Task: estimate the r2SCAN+rVV10 result for the reaction H2S(g) → SH* + H* (dissociative adsorption; SH goes to the Ga atom and H to the P atom) at the two atoms of one dimer (bare Ga and bare P) on clean GaP(001)-2×4 with mixed dimers (2.36 nm² cell) (remark: charges from the smooth valence density).
Answer: total Bader charge of the atoms that came from the gas, at the transition state -0.15 e and Σq_Bader over the gas-derived atoms, products adsorbed -0.90 e

Q: What does r2SCAN+rVV10 give for the etch step (*O)3Si(OCH3) + HCl(g) → (*O)2SiCl(OCH3) + *OH (HCl breaking the Si-O back bond) on α-cristobalite SiO2(101) with 4.9 OCH3 per nm² (in-plane cell area of 1.63 nm²) (remark: charges from the smooth valence density)?
A: The total Bader charge of the gas-derived atoms at the transition state is -0.05 e and the Bader charge summed over all atoms from the incoming gas in the adsorbed-product configuration is -0.08 e.